Simulation summary

Formula & Case & Functional & Remark & Result \\
\hline
single rhenium adatom on suspended monolayer TiS₂ (1T polytype) without defects & - & r2SCAN+rVV10 & this method missed its lab check & energy change on moving one Re atom from the bulk to its most stable site 2.14 eV; formation energy of the pass-through transition state, referenced to bulk Re 3.97 eV \\
complex formation equilibrium [La(H₂O)₉]³⁺ + C₂O₄²⁻ ⇄ [La(C₂O₄)(H₂O)₆]⁺ + 3 H₂O in aqueous medium & ligand, in any protonation state: oxalate & PBE0-D3(BJ)/SMD//B3LYP-D4 with 12 explicit outer waters & the same calculation in ωB97M-V/SMD missed its lab check; the method's mean absolute error on like measurements is 2.2 log units & decadic logarithm of the complexation constant at 25 °C 9.3 \\
In-Ga-Zn oxide (amorphous, 1:3:2 metal atomic ratio) & O vacancy (charge +1; the missing O was bonded to 1 In, 1 Ga and 2 Zn; nearest metals Ga at 1.6 Å, Zn at 1.9 Å, Zn at 2.3 Å, In at 2.7 Å and Ga at 3.5 Å) & HSE06 & not checked against measurements; a learned potential made the glass & energy measured from the midpoint of the two neighbouring charge states' energies (never thermodynamically stable if positive) 0.50 eV \\
clean Mo(110) & reacted hexafluorobutadiene (split into C4F4 (on Mo) and 2 × F (on Mo)), coverage 0.89 per nm² & r2SCAN on r2SCAN+rVV10 geometries & other products may be lower & post-adsorption work function φ 5.14 eV \\